Computed values

Formula, System, Theory, Remark, Result
beta-gallia, "Bi_Ga, on the Ga site with 6 O neighbours at a mean 2.00 Å, net spin 1 μB at charge +1 and 0 μB at charge 0", r²SCAN, such values missed their lab check, free-to-bound emission linewidth at 0 K (electron capture in charge state +1) 0.51 eV
amorphous In2O3, "O atom (bonded to 5 In at 2.13 to 2.54 Å), defect-free, quenched sample 5", LAK on r2SCAN geometries, "such values missed their lab check; a learned potential made the glass; the sign means little, as η is near 1", NQCC C_Q for ¹⁷O 3.12 MHz
amorphous GaZnO_x (Ga/Zn = 1/2), "Zn atom (bonded to 3 O; to 4 O without the defect; 3.00 Å from the defect) at interstitial H (charge -1; as a hydroxyl; nearest metals Zn at 2.4 Å, Ga at 2.6 Å, Zn at 2.6 Å, Ga at 2.6 Å and Zn at 3.0 Å)", r²SCAN, "not checked against measurements; a learned potential made the glass; metals trap two of the electrons, and in HSE06 such forms are almost never as stable as charge +1; without the cell's charged background, about 0.2 eV higher per unit of positive charge; with the core hole its sign may differ", "Zn 1s binding energy shift without final-state effects, relative to the Zn average in the defect-free film 0.35 eV; initial-state ΔBE(Zn 1s) vs. the same atom without the defect 0.54 eV"
A-lanthanum(III) oxide, "Hf_La-O_i complex, charge 0, spin 1/2, about Cs symmetry, nucleus: La with 7 O at 2.28 to 2.78 Å, 5.49 Å from the atom with the most spin", DD-PBE0 on HSE06 geometries, this charge is never the stable one; the isotropic part lacks core polarization, isotropic hyperfine constant a_iso of ¹³⁹La 4.20 MHz; lanthanum-139 axial hyperfine parameter b (with A∥ = a + 2b) 0.61 MHz
amorphous oxide with a metal composition of In:Ga:Zn = 1:3:2, "O atom (bonded to 1 In, 1 Ga and 1 Zn; 3.53 Å from the defect) at an O vacancy holding one H (charge -1; as H on metal; the missing O was bonded to 2 Ga and 1 Zn; nearest metals Ga at 1.5 Å, Ga at 1.7 Å, Zn at 2.3 Å, Ga at 3.2 Å and Ga at 3.3 Å)", LAK on r2SCAN geometries, "such values missed their lab check; a learned potential made the glass; metals trap two of the electrons, and in HSE06 such forms are almost never as stable as charge +1", NQCC C_Q for ¹⁷O 4.56 MHz
second transition state for Al–N bond cleavage in the AlN cluster model Al(OH)F(H2O)-NHAl(OH)2(H2O) by HF and H3O⁺ in aqueous solution, "3 further explicit waters, etchant at 1 mol/L, its parts already together, a path on which the metal first binds the new group; at this point: Al-N breaks", B3LYP-D4/C-PCM, -, Al–N distance to the leaving group 2.802 Å; abs(ν_imag) 231 1/cm
ferroelectric orthorhombic hafnium dioxide, "Al_Hf-V_O complex, charge +2, spin 1/2, on the O site with 4 Hf at a mean 2.18 Å, about C1 symmetry, nucleus: Al with 6 O at 1.92 to 1.96 Å, part of the defect, 1.93 Å from the atom with the most spin", r2SCAN on HSE06 geometries, the electron may be partly the host's own, ²⁷Al quadrupolar coupling constant 2.72 MHz; spin density integrated over the atom's Voronoi cell -0.009 electrons
gas-phase ligand-exchange reaction RhF6 + Al(C2H5)3 → Rh(C2H5)F5 + Al(C2H5)2F, -, ωB97X-D3(BJ), "a species has a lower, rearranged form; a species is a high-lying quartet, not what would really form", "Rh-C distance (new bond, first product) 2.31 Å; Mayer bond order of the new Rh-C bond in the first product 0.56; q_Rh (Hirshfeld, product 1) 0.84 e"